Computed values

DFT (PBE) run on MoS₂, sheet, uniaxial strain ε_xx = -1.5%, x ∥ shortest lattice vector finished: CBM depth below vacuum = 4.20 eV
AM05 run on OPb, sheet finished: CBM depth below vacuum = 1.64 eV
PBEsol0 run on BSb, sheet finished: CBM depth below vacuum = 3.99 eV
DFT (PBEsol) run on BrCrO, sheet finished: CBM depth below vacuum = 4.71 eV
DFT-LDA run on SnO, sheet finished: CBM depth below vacuum = 2.78 eV
AM05 run on GaSbBr6, sheet, +6% biaxial strain in its plane finished: CBM depth below vacuum = 4.41 eV
DFT (PBE) run on Bi4SSe2Te3, sheet (remark: doubtful) finished: CBM depth below vacuum = 4.81 eV
DFT (PBEsol) run on ordered InSe₀.₅S₀.₅, sheet (remark: doubtful) finished: CBM depth below vacuum = 4.77 eV
DFT (PBE) run on Se₂W, sheet finished: CBM depth below vacuum = 3.55 eV
DFT (PBE) run on BiSbTe₃, sheet, +1.5% in-plane biaxial strain finished: CBM depth below vacuum = 4.52 eV
revPBE run on Hf₂S₁₀Ti₂Zr, sheet, uniaxially strained in-plane by +1%, normal to a shortest lattice vector finished: CBM depth below vacuum = 5.39 eV
DFT (PBE) run on KBiCl4, sheet finished: CBM depth below vacuum = 4.67 eV
DFT (PBEsol) run on WMoSe4, sheet finished: CBM depth below vacuum = 3.71 eV
HSE06 hybrid DFT run on CuTe2Br, sheet finished: CBM depth below vacuum = 3.99 eV
DFT (PBE) run on GaTe, sheet, +1% biaxial strain in its plane finished: CBM depth below vacuum = 3.79 eV
DFT (PBE) run on GaIn₂Sb₃Te₉, sheet (remark: doubtful) finished: CBM depth below vacuum = 4.57 eV
PBE+SOC run on PtS₆TiZr, sheet, +1.5% in-plane biaxial strain finished: CBM depth below vacuum = 5.31 eV
PBE+D3(BJ) run on Bi2Te3, sheet, -1% biaxial strain in its plane finished: CBM depth below vacuum = 4.19 eV
PBE0@PBE run on ordered GeSe₀.₅Te₀.₅, sheet, +2% in-plane uniaxial strain perpendicular to the shortest lattice vector, other dimensions fixed finished: CBM depth below vacuum = 3.08 eV
DFT-LDA run on ZrTiSnS6, sheet (remark: doubtful) finished: CBM depth below vacuum = 5.77 eV
HSE06 hybrid DFT run on BiI₆Sb, sheet finished: CBM depth below vacuum = 3.73 eV
vdW-DF-C09 run on HfSSe, sheet (remark: doubtful) finished: CBM depth below vacuum = 5.18 eV
HSE06@PBE run on Hf4Se3S5, sheet, +2.4% biaxial strain in its plane finished: CBM depth below vacuum = 4.68 eV
WC run on Hf₂S₆Sn, sheet finished: CBM depth below vacuum = 5.48 eV